PBEsol run on Ti₃MoGa₂ [P3̄m1] finished: bulk modulus K = 155 GPa
PBEsol run on TiW₂Re [Immm] finished: bulk modulus K = 282 GPa
r2SCAN+rVV10 run on Hf₃Se₂ [I4/mmm] finished: bulk modulus K = 69 GPa
r2SCAN run on VNi2Ir [I-4m2] finished: bulk modulus K = 272 GPa
r2SCAN run on TiAuAl₂ [P4/mmm] finished: bulk modulus K = 132 GPa
r2SCAN+U run on PdV₂O₆ [P1̄] finished: bulk modulus K = 84 GPa
r2SCAN run on Sc₁₀C₃Bi₄ [I4/mmm] finished: bulk modulus K = 87 GPa
r2SCAN run on In₂TeSe₄ [I4/m] finished: bulk modulus K = 19 GPa
r2SCAN run on Cu₂InO₄ [C2/m] finished: bulk modulus K = 117 GPa
r2SCAN+rVV10 run on NbGeSb [P4/nmm] finished: bulk modulus K = 136 GPa
r2SCAN run on zircon ThGeO₄ finished: bulk modulus K = 169 GPa; vs lab value: bulk modulus 166 GPa (zircon, powder, 298 K, 3rd order Birch-Murnaghan fit, high-pressure X-ray diffraction)
r2SCAN+rVV10 run on Sc5Se7 [P-1] finished: bulk modulus K = 61 GPa
r2SCAN run on Hf₂ZrN [C2/c] finished: bulk modulus K = 153 GPa
r2SCAN+rVV10 run on Sc3ZrO6 [Ia-3] finished: bulk modulus K = 190 GPa
r2SCAN+rVV10 run on Ba2O(SeO4) [P21/c] finished: bulk modulus K = 50 GPa
r2SCAN run on Hf₁₅AuC₈N₈ [P1] finished: bulk modulus K = 247 GPa
r2SCAN+rVV10 run on Mg₂HgTe₃ [Cc] finished: bulk modulus K = 40 GPa
r2SCAN run on MgZr₃N [Pm3̄m] finished: bulk modulus K = 133 GPa
r2SCAN run on Tb3Dy2S6 [C2/m] finished: bulk modulus K = 81 GPa
r2SCAN+rVV10 run on Na4SiO4 [P-1] finished: bulk modulus K = 67 GPa
r2SCAN run on LaCu₂Al₃ [P6/mmm] finished: bulk modulus K = 99 GPa
r2SCAN run on MnP-type RuP finished: bulk modulus K = 207 GPa
r2SCAN run on Sr₅Si₂N₆ [C2/c] finished: bulk modulus K = 90 GPa
r2SCAN run on Bi7CoAl8(BO3)16 [C2] finished: bulk modulus K = 30 GPa
r2SCAN+rVV10 run on FeTeSe [P2₁3] finished: bulk modulus K = 113 GPa
r2SCAN+rVV10 run on CaY₂Te₄ [C2/m] finished: bulk modulus K = 32 GPa
r2SCAN run on V₆MoMn [P4/mmm] finished: bulk modulus K = 147 GPa
r2SCAN run on Sm₃Co₂Ge₃ [Cmcm] finished: bulk modulus K = 89 GPa
r2SCAN+rVV10 run on Rb₂Se₅ [P2₁2₁2₁] finished: bulk modulus K = 16 GPa
r2SCAN run on PdPt₆Sb [Fm3̄m] finished: bulk modulus K = 230 GPa
r2SCAN run on Fe2Ni3 [Cmmm] finished: bulk modulus K = 199 GPa
r2SCAN run on BaLa2ZnS5 [I4/mcm] finished: bulk modulus K = 63 GPa